* AlCpCl2 adsorbed on Al-terminated NiAl(100): r2SCAN+rVV10//rev-vdW-DF2 (remark: the same calculation in rev-vdW-DF2 missed its lab check; an adsorbate's ring lies on the surface, and has nearly left its metal; some starts fell apart, so it may be short-lived) adsorption energy (negative if bound) -3.22 eV, formation energy (against Al(s), CH4(g), HCl(g) and H2(g)) 1.00 eV
* amorphous InGaZnO_x (In/Ga/Zn molar ratio 2/1/1), metal with the most spin at an O vacancy holding one H (charge 0; with one electron trapped on metals): HSE06 on r2SCAN geometries (remark: not checked against measurements; a learned potential made the glass; this method's Ga and In couplings were 30 to 70% too small in two measured radicals; the isotropic part lacks core polarization; such forms are almost never the stable ones; most sites may ionize in a larger cell) isotropic ¹¹⁵In hyperfine coupling (mean over 7 sites where that is In) 3699 MHz, isotropic ¹¹⁵In hyperfine coupling (lowest of 7 sites where that is In) 1705 MHz, isotropic ¹¹⁵In hyperfine coupling (highest of 7 sites where that is In) 7746 MHz, scatter (1σ) of the isotropic ¹¹⁵In hyperfine coupling (over 7 sites where that is In) 2219 MHz
* adsorbate-free Ta(110), N atom (bonded to 2 C and Hf) of intact adsorbed HfCp(NMe2)3, adsorbed at an areal density of 0.81/nm²: RPBE ΔSCF on r2SCAN+rVV10 geometries (remark: not checked against measurements; partly dissociated, with a bond stretched by over 18%; the hole is probably overscreened in this small cell; a charge-transfer final state, so the main line may lie higher) core-level N 1s binding-energy shift (relative to N bonded to 2 C and Hf in gaseous HfCp(NMe2)3, a mean over 3 such atoms, after adding the adsorbate-free surface's work function) 0.09 eV
* AlN(0001), with three F for every four top Al atoms, ligand transfer F* + BCl3 → Cl* + BFCl2, which hands Cl to a top Al atom (originally bonded to 3 N and 3 F), 1.33 nm² cell: transition-state theory on r2SCAN+rVV10 (remark: this method missed its lab check on barriers; a higher saddle may lie on the way; the polar slab has an unscreened field; the products lie above the transition state) log10 of the rate constant of crossing the barrier in s⁻¹ (from the adsorbed state, 150 °C) 7.1, log10 of the rate constant of crossing the barrier in s⁻¹ (from the adsorbed state, 250 °C) 8.3, log10 of the rate constant of crossing the barrier in s⁻¹ (from the adsorbed state, 350 °C) 9.1
* amorphous InGaZnO_x (In/Ga/Zn molar ratio 4/1/1), O atom (bonded to 3 In and 1 Ga; to 2 In and 1 Ga without the defect; 3.44 Å from the defect) at interstitial H (charge +1; as a hydroxyl; nearest metals Ga at 2.7 Å, In at 2.7 Å, In at 2.8 Å, In at 2.9 Å and In at 3.0 Å): r²SCAN (remark: not checked against measurements; a learned potential made the glass; includes a lasting rearrangement of the glass; without the cell's charged background, about 0.2 eV higher per unit of positive charge; with the core hole its sign may differ) initial-state O 1s binding-energy shift (relative to its element's mean in the defect-free film) 0.44 eV, initial-state O 1s binding-energy shift (relative to the same atom without the defect) 0.52 eV
* bare rutile GeO2(110), ordered monolayer of the sulfonic acid C12H26O3S (R-SO3H → RSO3* + H*, R = dodecyl, H* on a surface anion), Γ = 2.8 molecules nm⁻², 1/cell: r2SCAN+rVV10 on rev-vdW-DF2 geometries (remark: not checked against measurements; sensitive to the slab's thickness) reaction energy per molecule (from the uncoated surface and the gas, negative if favourable) -3.60 eV
* rearranged amorphous Al2O3 with F, one impact of a neutral 5 eV H atom, θ = 0°, impact point 0.1 Å from the uppermost Al atom, impact parameter 0.84 Å to an F at +1.3 Å and 0.10 Å to an Al at 0 Å relative to the top, Ts = 0 K, depth positive below the highest host atom, negative above: r2SCAN molecular dynamics (remark: one trajectory, not a mean; a learned potential made the glass) kinetic energy of the projectile (at 12.2 fs) 2.72 eV, kinetic energy of the projectile (at 14.7 fs) 3.99 eV, kinetic energy of the projectile (at 19.2 fs) 4.10 eV, kinetic energy of the projectile (at 23.8 fs) 3.67 eV, kinetic energy of the projectile (at 26.1 fs) 4.11 eV, kinetic energy of the projectile (at 30.5 fs) 4.30 eV
* gas-phase protolysis TiCp(OH)Cl2 + H2O → TiCp(OH)2Cl + HCl: transition-state theory with Eckart tunneling on PW6B95-D3(BJ)//ωB97X-D3(BJ) (remark: the same calculation in ωB97M-V missed its lab check on rates) log10 of the rate constant in cm³ molecule⁻¹ s⁻¹ (100 °C, high-pressure limit) -19.5, log10 of the rate constant in cm³ molecule⁻¹ s⁻¹ (200 °C, high-pressure limit) -18.4, log10 of the rate constant in cm³ molecule⁻¹ s⁻¹ (300 °C, high-pressure limit) -17.7, log10 of the rate constant in cm³ molecule⁻¹ s⁻¹ (400 °C, high-pressure limit) -17.2